formula, case, method, "one third of the trace of the isotropic elastic dipole tensor, Tr(P)/3, in the -1 charge state with the Fermi energy at the valence-band edge (positive if the defect expands the lattice) [eV]"
diamond (C), "substitutional manganese dopant, most stable configuration of each charge state", r²SCAN, 25.6